formula; symmetry; functional; lattice thermal conductivity along a at 300 K by the Boltzmann equation in r2SCAN [W/(m K)]; lattice thermal conductivity along b at 300 K by the Boltzmann equation in r2SCAN [W/(m K)]; lattice thermal conductivity along c at 300 K by the Boltzmann equation in r2SCAN [W/(m K)]; free path beyond which half of the heat is carried at 300 K by the Boltzmann equation in r2SCAN [nm]; mean lattice thermal conductivity with one isotope of each element at 300 K by the Boltzmann equation in r2SCAN [W/(m K)]; share of the heat-carrying phonons' scattering that is by four-phonon collisions at 300 K by the Boltzmann equation in r2SCAN [%]
Ga3AlN4; Pm; r2SCAN meta-GGA; 126.68; 164.84; 132.38; 610.5; 152.29; 3.0
Ga2Al4O9; P-3c1; r2SCAN meta-GGA; 14.56; 14.56; 17.66; 82.2; 15.79; 3.1
Al2BiAs; I-42d; r2SCAN+rVV10; 20.34; 20.34; 17.18; 352.5; 19.29; 10.7
magnesium germanium arsenide; I-42d; r2SCAN meta-GGA; 15.28; 15.28; 17.16; 171.3; 16.27; 9.5